Crystal  System  Theory  Remark  Result
nitrogen incorporated in place of oxygen in a low-density amorphous InGaZnO₄ network (mass density 4.75 g/cm³)  O site, original bond lengths 2.06 Å (Zn), 2.07 Å (In), 2.09 Å (In), Fermi energy at the CBM, relative to ½N₂ and ½O₂  HISS  a learned potential made the glass; not checked against measurements, and a related check on crystals missed; a single hole may be bound too weakly; one site in one model  formation energy in charge state 0 4.25 eV
adsorbed CCHC(O)CCHC on Mo(110)  -  RPBE//rev-vdW-DF2  the same calculation in rev-vdW-DF2 missed its lab check  energy of formation from CH₄(g), H₂O(g) and H₂(g) 7.43 eV
adsorbed CH₂C(C)CH₂ on Ru(101̄1)  -  r2SCAN+rVV10//rev-vdW-DF2  the same calculation in rev-vdW-DF2 missed its lab check  formation energy referenced to gas-phase CH₄ and H₂ 2.95 eV